Calculated properties

At the r2SCAN level, YRe₄P₂ in P4₂/mnm, no. 136 (partner: sapphire(0001)) shows a work of adhesion to sapphire(0001) by r2SCAN of 1.44 J/m² and a wetting ratio with sapphire(0001) by r2SCAN of 0.29. According to r2SCAN+rVV10 with HSE06 band edges, Fm-3m Al(111) on P-3m1 MgBr2(0001) (remark: this method failed a lab check: a barrier's change between two metals on one substrate) has an electron barrier of 1.47 eV and a hole barrier of 3.99 eV.